Calculated properties

compound & symmetry & system & theory & result \\
\hline
(001) Ag₂CdSnTe₂Se₂ surface & Fmm2 & - & r2SCAN & surface formation energy 0.22 J m-2 \\
SnSiO₃ & P2/c & Al at the Sn position & the study of a defect in HSE06 (with r²SCAN's lattice and size correction) & donor level below the CBM (HSE06) 1.03 eV; HSE06 defect acceptor level above the VBM 2.43 eV; depth of the deepest CTL from the closest band edge (HSE06 hybrid functional) 1.03 eV \\
CaZrV2O8 & I-4m2 & - & r2SCAN & E_form -3.08 eV per atom \\
Mo₄Cr₅ intermetallic & I4/mmm & - & r2SCAN & E_form 0.12 eV per atom \\
cesium scandium selenide Cs₃ScSe₃ & C2/m & - & r2SCAN & net spin moment 0.00 Bohr magnetons per atom \\
magnesium nickel phosphide Mg₂Ni₃P & R3̄m & (011̄2) surface, no spin & r2SCAN & WF 3.92 eV \\
Zn2SnGeP4 & I-4 & - & the study of doping limits (r²SCAN, against HSE06's band edges) & depth of the n-type pinning level below the bottom of the conduction band 0.40 eV; p-type Fermi-level pinning energy above the valence-band maximum -0.03 eV \\
ilmenite KSbO₃ & - & - & optB86b-vdW & net spin moment 0.00 Bohr magnetons per atom \\